With HSE03, we obtain for AsP₃ (space group #8) (remark: doubtful: the step to a band edge, which was taken from another method's bands, may not hold here) a calculated E_gap of 0.45 eV.
Calculations on Li₄GeO₄ (lithium orthogermanate) (space group #2) ((001) biaxial strain, ε = -1%) with rigid-ion Morse (force field) yield a strain-induced change in total energy of 0.820 meV per atom and a mean in-plane stress (negative in compression) of -1.257 GPa.
With GFN1-xTB (tight binding), we obtain for CuPt-type InGaP₂ (P = 4.5 GPa) a lowest optical phonon frequency at Γ (imaginary shown as negative) of 43.92 cm-1.
With DFT (PBEsol), we obtain for a sheet of SnV2S6 (on the lattice of SnPt2S6) a largest on-site spin moment of 0.543 μB.
With SevenNet-l3i5 (machine-learned potential), we obtain for VNi3N (space group Pm-3m) a longitudinal sound speed in the polycrystalline material of 6.187 km s⁻¹, a transverse sound velocity v_t of the polycrystalline aggregate of 2.352 km s⁻¹ and a Debye temperature from elastic constants of 364.4 K.
With PBE+U, we obtain for K₂Fe₃TiF₁₂ (space group #12) a net spin moment of 0.22 μB per atom.
With PW91, we obtain for wurtzite SiGe (space group #186) (ε_[11̄00] = -1%, uniaxial) a strain-induced change in total energy of 1.014 meV per atom and a σ_uniaxial (tensile > 0) of -1.466 GPa.
Calculations on GeSiO₄ (space group #7) ((001) biaxial strain, ε = +1.5%) with DFT-LDA yield an a of 5.050 angstrom, a unit-cell parameter b of 5.109 angstrom, a unit-cell edge length c of 8.554 angstrom, a mass density of 3.067 g/cc, an average nearest-neighbour interatomic distance of 1.640 angstrom and a shortest center-to-vertex distance in the Si coordination polyhedron of 1.621 angstrom.
Calculations on SnSiO4 (space group P2) with DFT (PBEsol) yield a ΔE_f of -2.11 eV per atom.
Calculations on WMo3S4Se4 (space group P3m1) with MACE-MPA-0+D3(BJ) (machine-learned potential) yield a cell volume per atom of 19.0 A^3/atom.
With DFT (PBEsol), we obtain for SiO₂ (silicon(IV) oxide) (space group #1) ((001) biaxial strain, ε = +0.5%) (remark: doubtful) a reciprocal of the direction-averaged inverse hole effective mass of 4.692 mₑ.
With GFN1-xTB (tight binding), we obtain for GeSi₁₁ (space group #8) ((001) biaxial strain, ε = +1.2%) a cell volume per atom of 22.5 A^3/atom.
Calculations on InAl₂PAs₂ (space group #119) with DFT (r2SCAN) (remark: doubtful) yield an electron effective mass of 0.16 mₑ.
With DFT (PBE), we obtain for SrNiSi₂O₆ (space group #15) (at the lattice parameters of CaNiSi₂O₆) (remark: doubtful) an electron effective mass of 2.64 mₑ.
With DFT (r2SCAN), we obtain for tetragonal chromium monoboride an a of 2.903 angstrom, a unit-cell edge length c of 15.60 angstrom, a mass density of 6.346 g/cc, an average nearest-neighbour interatomic distance of 1.959 angstrom, a shortest center-to-vertex distance in the B coordination polyhedron of 1.772 angstrom and a maximum first-shell B–neighbour separation r_max of 1.772 angstrom. When CrB (I41/amd) is measured, a = 2.94, c = 15.72 Å (MoB type (low-temperature modification)) and the density is 6.14 g/cm³ (tetragonal).
Calculations on Ga₅P₂As₂Sb (space group #44) with DFT-LDA yield a ΔE_f of -0.30 eV per atom.